DFT results

## H absorbed interstitially just under the (0001) surface of Ru, hydrogen overlayer of 10.5 atoms/nm² (6 per cell), most loosely bound atom at its most stable interstitial site within a depth of 2.15 Å, others left adsorbed
BEEF-vdW on rescaled rev-vdW-DF2 geometries results
remark: the same calculation in rev-vdW-DF2 missed its lab check on pure metals; reference state: metastable, as a structure with another adatom moved lies lower
energy relative to H on the surface: 0.82 eV

## subsurface H interstitial at the Mo(321) stepped surface, H adlayer at 14.4 at./nm² (8 at./cell), most weakly held atom buried at its energetically preferred site 2.15–4.3 Å down, rest of the layer still on the surface
RPBE on rescaled rev-vdW-DF2 geometries results
remark: the same calculation in rev-vdW-DF2 missed its lab check on pure metals
energy relative to H on the surface: 1.01 eV

## H at a subsurface interstitial site of the Al/Ir-terminated IrAl(110) surface, hydrogen overlayer of 9.8 atoms/nm² (5 per cell), most loosely bound atom at its most stable interstitial site within a depth of 2.15 Å, others left adsorbed
rev-vdW-DF2 results
remark: this method missed its lab check on pure metals
energy relative to H on the surface: 1.23 eV

## subsurface interstitial H under the Al/Sc-terminated Al3Sc(111) surface, the most weakly bound atom of an adsorbed layer of 10.3 H atoms/nm² (9 per cell), with the others left on the surface, most stable site up to 2.15 Å deep
rev-vdW-DF2 results
remark: this method missed its lab check on pure metals
energy relative to H on the surface: 0.18 eV

## subsurface interstitial H under the Ru/Si-terminated CsCl-type RuSi(110) surface, hydrogen overlayer of 9.6 atoms/nm² (7 per cell), most loosely bound atom at its most stable interstitial site within a depth of 2.15 Å, others left adsorbed
rev-vdW-DF2 results
remark: this method missed its lab check on pure metals
energy relative to H on the surface: 1.29 eV

## H at a subsurface interstitial site of the Al/Rh-terminated RhAl(110) surface, hydrogen overlayer of 10.6 atoms/nm² (8 per cell), most loosely bound atom at its most stable interstitial site within a depth of 2.15 Å, others left adsorbed
r²SCAN+rVV10 on rescaled rev-vdW-DF2 geometries results
remark: the same calculation in rev-vdW-DF2 missed its lab check on pure metals
energy relative to H on the surface: 1.19 eV

## H absorbed interstitially just under the (111) surface of Pt, H adlayer at 14.8 at./nm² (7 at./cell), most weakly held atom buried at its energetically preferred site 2.15–4.3 Å down, rest of the layer still on the surface
rev-vdW-DF2 results
remark: this method missed its lab check on pure metals
energy relative to H on the surface: 0.80 eV

## subsurface interstitial H under the Co/Si-terminated CoSi(100) surface, 1.3 H atoms/nm², most stable site 2.15 to 4.3 Å deep
r²SCAN+rVV10 on rescaled rev-vdW-DF2 geometries results
remark: the same calculation in rev-vdW-DF2 missed its lab check on pure metals; the slab may have a lower magnetic state
energy relative to H on the surface: 1.12 eV